compound	symmetry	method	absorption of a small sphere in water (400 to 700 nm) [μm²/μm³]	absorption of a small sphere in water (700 to 1350 nm) [μm²/μm³]
monoclinic Ba2 P1 Pd6 Pt1	C2/m	r²SCAN	17	5.9
Hf2Cu2Al	P4/mbm	r²SCAN	16	4.4
TiNi6Ge	P4/mmm	r²SCAN	12	2.1
rhombohedral Hf3 Mg1 N8 Zr4	R$\bar{3}$m	r²SCAN	53	2.2